{"formula": "CuLi2SbS4", "sg": "Pc", "case": "+1% (001) biaxial strain", "xc": "HSE06", "theoretical electronic band gap [eV]": 2.10}
{"formula": "GaAlS2Se", "sg": "Cmc21", "xc": "GLLB-SC", "theoretical electronic band gap [eV]": 3.93}